| crystal | case | theory | remark | result |
|---|---|---|---|---|
| Si36N22C28H54 model of a-SiCN:H at 39 at% H | reaction Si-H + H2 → Si-H + H2 of one molecule with one Si-H bond, at one 1.49 Å bond picked as typical, with the attacked Si bonded to 1 H, 1 N and 2 C, and the leaving H to 1 Si, before the molecule comes | r²SCAN+rVV10 | the glass is a bond-switching model | partial charge of the attacked silicon from Bader analysis 2.83 e; net Bader charge on the departing H -0.67 e |
| OSG (SiCOH) with two methyl groups per three Si atoms (modeled as Si27C18O45H54) | reaction Si-O + HBr → Si-Br + H-O of one molecule with one Si-O bond, molecular precursor state at one scissile bond of 1.63 Å, chosen for a low-energy TS, Si to be attacked linked to 3 O and 1 C, leaving-group O linked to 2 Si at 140° to that bond | r²SCAN+rVV10 | the glass is a bond-switching model | partial charge of the attacked silicon from Bader analysis 3.15 e; net Bader charge on the departing O -1.64 e; Bader charge on the Br atom of the molecule -0.20 e; Bader charge q(H) of the transferred atom 0.20 e |
| hydrogenated amorphous silicon-carbon alloy (a-SiC:H) with 42 at.% H (model composition Si40C44H60) | reaction Si-C + H2O → Si-OH + H-C of one molecule with one Si-C bond, at one 1.91 Å bond picked for a low product, with the attacked Si bonded to 1 H and 3 C, and the leaving C to 1 H and 3 Si at angles of 101°, 103° and 131° to the bond, in the product | r²SCAN+rVV10 | the glass is a bond-switching model | partial charge of the attacked silicon from Bader analysis 2.87 e; net Bader charge on the departing C -1.44 e; Bader charge on the O atom of the molecule -1.46 e; Bader charge q(H) of the transferred atom 0.02 e |